First-principles data

crystal, case, theory, remark, result
amorphous InGaZnO4 (cooled at 3 K/ps), "Ga atom (bonded to 4 O; 3.92 Å from the defect) at an O vacancy holding one H (charge +1; as H on metal; the missing O was bonded to 2 In and 1 Zn; nearest metals Zn at 1.8 Å, In at 2.1 Å, In at 2.1 Å, Ga at 3.3 Å and Zn at 3.5 Å)", LAK on r2SCAN geometries, such values missed their lab check; a learned potential made the glass, quadrupole coupling C_Q of ⁷¹Ga -13.4 MHz
the gas-phase reaction CH3CHNH → CH3CHN + H, -, r2SCAN-D4//PBE0-D3(BJ), -, reaction enthalpy at 298 K 356.8 kJ/mol
0.25 ML O(hcp)/Ru(0001)-(2×2), "surface Ru atom (bonded to O and 9 Ru, and to Cl of the adsorbate; 1.1 Å below the adsorbate-free surface's top heavy atom; one of 2 alike) beside reacted SOCl2 (split into OS (on Ru) and 2 × Cl (on Ru)), surface coverage 0.99 nm⁻²", r2SCAN on r2SCAN+rVV10 geometries, other products may be lower, "Bader charge of Ru (ground state) 0.34 e; Bader charge of Ru (with the core hole, counting its charge) 0.02 e; range of the initial-state Ru 3d5/2 shifts over the like atoms (highest less lowest) 0.08 eV"
"O-deficient site (V_O) with 2 H added, close to the a-Al₂O₃/a-SiO₂ interface", "depth in a-Al₂O₃ = 1.2 Å, relative to interface 1", HSE06, one site in one model; a metastable level; the defect moves or rebonds away from this site; a nearby site is lower; a lower state of another sort isn't counted; this method missed its lab check, transition level above valence band of amorphous Al2O3 (+1/0) 1.61 eV
"monolayer of MoS2, then modified (S replaced by O: 0.7 per nm²)", "recoil ejection of O from the surface, PKA: O with 3 O–Mo bonds to the surface, depth from topmost atom: 0.54 Å, direction: outward normal, cell: 1.40 nm², temperature: 0 K", PBEsol on r2SCAN geometries, not checked against measurements, frozen-atom removal energy (to take neutral O far away with every atom frozen) 7.63 eV
one Br atom filling a single Al vacancy 2.5 Å beneath the Al/Sc-terminated (111) facet of Al₃Sc, -, BEEF-vdW on rescaled rev-vdW-DF2 geometries, "the same calculation in rev-vdW-DF2 missed its lab check on pure metals; metastable, as the impurity lies over 1 eV lower away from the site", "substitution energy (Br taken from gaseous HBr minus ½ H2, Al returned to solid Al) 1.59 eV; segregation energy (from the like site 4.9 Å deep, negative if this site is favored) -0.39 eV"
reaction 2 NH2* → NH3* + NH* on N-terminated ε-TaN(10-11), -, harmonic transition-state theory on optB88-vdW//rev-vdW-DF2, the same calculation in rev-vdW-DF2 missed its lab check on barriers, "log10 of the forward rate constant in s⁻¹ (200 °C, per site at unit coverages) -0.4; log10 of the forward rate constant in s⁻¹ (300 °C, per site at unit coverages) 1.9; log10 of the forward rate constant in s⁻¹ (400 °C, per site at unit coverages) 3.5; log10 of the backward rate constant in s⁻¹ (300 °C, per site at unit coverages) 6.0"
clean (110) surface of molybdenum, "reaction AcOH → C2H3O* + O* + H* (in which further bonds part too; AcOH = acetic acid), simulation cell cross-section 1.12 nm²", optB88-vdW//r2SCAN+rVV10, r2SCAN+rVV10 missed its lab check on barriers, transition-state energy (relative to the separated reactants) -1.19 eV
CH₃OH adsorbed on the Ir(111) surface precovered with 13.6 × 10^14 F atoms/cm², cell cross-section 1.03 nm^2, rev-vdW-DF2, this method missed its lab check on clean surfaces, adsorption energy (negative if bound) -1.97 eV; change in adsorption energy from the clean surface (positive if weaker) -1.27 eV
Si dangling bond (backed by two N and one O) with added NH2 near the interface of Si4O5N2 on Si(001), "depth in a-Si₄O₅N₂ = 1.9 Å, relative to interface 1", r2SCAN, "one site in one model; the site was built around H, so may be tight; a lower structure may be missing; not checked against measurements", binding energy (positive if bound) relative to a free NH2 radical (charge 0 before and after) 4.60 eV; binding energy (positive if bound) relative to a free NH2 radical (Fermi level at the VBM of Si) 3.91 eV; binding energy (positive if bound) relative to a free NH2 radical (Fermi level at mid-gap of Si) 4.29 eV; binding energy (positive if bound) relative to a free NH2 radical (Fermi level at the CBM of Si) 4.60 eV
pristine TiN(100) compared to amorphous Si₃N₄ bearing NH₂ (4.3 nm⁻²) and NH (4.3 nm⁻²), "initial uptake of hydridodimethylaluminium with no inhibitor, precursor pressure of 10 Pa", transition-state theory on rev-vdW-DF2//r2SCAN+rVV10 (no better than guessing on published processes), "this method missed its lab check on sticking probabilities; first steps on ideal surfaces, not a film's selectivity; one patch of a glass that a learned potential made; the limits are for a further step that takes 1 s or no time; the slab has a lower form; this approach missed its lab check on selectivity; uptake on Si3N4 may be too high; uptake on TiN(100) may be too high", lower limit of log10 of the uptake rate on TiN(100) over that on Si3N4 (350 °C) -3.3; upper limit of log10 of the uptake rate on TiN(100) over that on Si3N4 (350 °C) 0.0
non-crystalline In–Ga–Zn oxide with [In]:[Ga]:[Zn] = 10:1:1, "O atom (bonded to 4 In; 3.11 Å from the defect) at an O vacancy holding two H (charge 0; as two H on metals; the missing O was bonded to 4 In; nearest metals In at 2.1 Å, In at 2.2 Å, In at 2.3 Å, In at 2.3 Å and In at 3.4 Å)", LAK on r2SCAN geometries, such values missed their lab check; a learned potential made the glass, quadrupole coupling C_Q of ¹⁷O 1.79 MHz
layered hexagonal (held flat) AlN with In on 16.7% of the cation sites, "clamped to the wurtzite phase's (0001) plane at -1% biaxial strain, one quasi-random Al40In8N48 cell", LDA, not checked against measurements, energy relative to the wurtzite film 569.4 meV per formula unit
single Sb-for-Si substitution 0.6 Å beneath the terminating Ni layer of δ-Ni₂Si(100), "shortest axis b, longest axis c, antimony relaxes out of the lattice site", rev-vdW-DF2, -, height of Sb above the clean surface's top atoms 0.49 Å; displacement of Sb from the lattice site 1.10 Å; distance from Sb to the nearest Ni 2.46 Å; Bader charge of Sb 0.18 e; largest displacement of a host atom 0.24 Å
bare Ge(111)-(2×2) surface with adatoms, "reaction SiH3CH3(g) → SiH2CH3* + H* (dissociative adsorption; SiH2CH3 goes to the Ge rest atom and H to the Ge adatom) at an adatom and the nearest rest atom (bare Ge and bare Ge), periodic surface cell, 1.66 nm²", HSE06-D3(BJ)//r2SCAN+rVV10, r2SCAN+rVV10 missed its lab check on barriers; a lower path may exist, activation barrier (from the adsorbed state) 0.78 eV; transition-state energy (relative to the separated reactants) 0.38 eV; reverse barrier 1.57 eV; overall barrier (largest rise from any state to a later one) 0.78 eV
ZrO₂ in the tetragonal P42/nmc phase with 12.5% lutetium and 12.5% niobium substitution on the cation sublattice, "stress-free, Zr₂₄Lu₄Nb₄O₆₄ SQS supercell, one configuration", PBEsol, not checked against measurements, mean optical permittivity 5.58